Simulation summary

capture of a free electron by vapor-phase SiH$_{2}$(OH) with dissociation to SiH$_{2}$⁻ + OH by r2SCAN-D4//ωB97X-D3(BJ) (remark: not checked against measurements) => thermochemical threshold energy at 0 K 3.09 eV